rev-vdW-DF2 gives the AlHF$_2$/Mo(110) adsorption system (remark: this method missed its lab check on binding energies; a bond is so stretched that an adsorbate may be little more than its pieces) a Gibbs adsorption energy within the harmonic approximation at 200 °C and 10 Pa of -1.21 eV, a Gibbs adsorption energy within the harmonic approximation at 300 °C and 10 Pa of -0.96 eV and a Gibbs adsorption energy within the harmonic approximation at 400 °C and 10 Pa of -0.72 eV.